Calculations on Sc2SiGeO7 (Cm) with MACE-MPA-0+D3(BJ) (machine-learned potential) yield a mean atomic volume of 12 Å^3/atom.